GeBi2Te4 in R3m; r²SCAN+rVV10; computed widest gap near the Fermi level: 0.481 eV; computed gap between filled and empty levels: 0.481 eV; vs measured: GeBi2Te4 (R-3m): band gap = 0.2 eV (0 K)
MgCdI4 in C2/m, atomically thin sheet, number of layers: 1; PBE+D3(BJ); mean distance to the nearest neighbour: 2.941 Å; height between the outermost atoms: 3.447 Å; lattice constant a: 4.187 Å; lattice constant b: 7.263 Å
Ru2GeSi in P21, Rh at the Ru position (Rh_Ru) (next to 3 Ge, 6 Ru and 4 Si), substituted fraction x = 1/16; MACE-MPA-0 (machine-learned potential); substitution energy: -0.46 eV
ferroelectric orthorhombic zirconium oxide, (100) facet, 5.3 Å thick film; PBE; electron affinity: 3.44 eV; vs measured: ZrO2 (phase not stated): electron affinity = 2.4 eV
MgLiBi in F-43m, (110) facet, 9.3 Å thick film; PET-OMat-S (machine-learned potential) (remark: doubtful: the cells may differ in a second way, such as a distortion that only some of them made, so their differences needn't come from the stated change); surface energy: 0.01 J/m2
Cd2SSe in P4/mmm, (110) surface, 8.3 Å film; WC (remark: doubtful); density of states within about 0.2 eV of the Fermi level: 0.116 states/eV per atom
gallium monophosphide, film, in (110) orientation,, ~8 Å thick, outermost P replaced by As; HSE06; computed smallest direct gap: 2.276 eV
Fe4STe3 in Fmm2; LDA; density of states within about 0.4 eV of the Fermi level: 0.969 states/eV per atom; spin polarisation near the Fermi level: -14.24 %; largest spin moment on one atom: 1.595 μB
Ge4Si in C2/m, (100) facet, 11.5 Å slab, dangling bonds saturated with H; SevenNet-0 (machine-learned potential); surface energy relative to the bulk and H2 molecules: 0.251 J/m²
C15 NbCr2, Ta at the Nb position (Ta_Nb), substituted fraction x = 1/8; PBE (remark: doubtful); density of states within about 0.4 eV of the Fermi level: 1.021 states/eV per atom
Ga3AlAs4 in P3m1; PBE; lattice constant a: 4.062 Å; lattice constant c: 13.37 Å; density: 4.658 g/cm³; mean distance to the nearest neighbour: 2.491 Å; shortest distance between two atoms: 2.483 Å
zinc silicon nitride in R3m; PET-MAD-S 1.6+D3(BJ) (machine-learned potential); lowest optical phonon at the zone centre (negative if imaginary): 180.9 cm⁻¹